formula, symmetry, theory, elastic Debye temperature [K]
PbGe₃, C2/m, PET-OMAD-S (machine-learned potential), 203.7
BeZn3S3Se, R3m, GGA-PBEsol, 376.2
CaZrBi2, R-3m, GGA-PBEsol, 197.1
V₅Si, Cmmm, GGA-PBEsol, 458.4
In4PSb3, Amm2, GGA-PBEsol, 207.4
InAlBAs₃, Pmn2₁, PET-OMAD-S (machine-learned potential), 338.6
NbMo₃, Fm3̄m, GGA-PBEsol, 442.5
Pt₂Pd₂Co₃Ni, C2/m, EAM (force field), 309.9
Y₅InN₆, P2/m, PET-MAD-S 1.6 (machine-learned potential), 550.8
Sc2N, R-3m, HSEsol, 554.7
Ni₂AuSn, Cmcm, GGA-PBEsol, 235.0
TaPt, P4/mmm, BEEF-vdW, 317.4
Y₂Se₃, R3̄c, GGA-PBEsol, 223.1
Ga₅AlSb₆, C222, PET-OMat-S (machine-learned potential), 258.9
La₂AsS, P4/mmm, GGA-PBEsol, 302.3
KAuH₂, R3̄m, GGA-PBEsol, 103.7
Ca₅S₄Se, I4/mmm, r²SCAN, 437.0
Ca₂LuWO₆, C2/m, GGA-PBEsol, 452.6
Sr₂GeSiN₄, I4̄, GGA-PBEsol, 500.8
KNa₄CuO₂Se, P4/mmm, GGA-PBEsol, 303.4
RhInO₄, P2₁/c, GGA-PBEsol, 480.6
WHf₂O₆, C2, PET-OMat-S (machine-learned potential), 204.8
Cs2Li2PtO4, C2/m, GGA-PBEsol, 301.9
KGaTe₂, I4/mcm, GGA-PBEsol, 169.9
Cd₂GeTe₄, I4̄, HSEsol, 175.7
Ca4SbTe2Cl, I4/mmm, GGA-PBEsol, 255.9
Ta2WSi6, C222, GGA-PBEsol, 555.2
MgLu₂Zn, P4/mmm, HSE, 209.5
Ga₄AlSb₄As, Imm2, PET-OMat-S (machine-learned potential), 264.2
LaYTa₂O₈, C2, PBE0-1/3, 436.0
V2Ga, I4/mmm, GGA-PBEsol, 504.8
NbW₃, P4/mmm, SOGGA, 371.9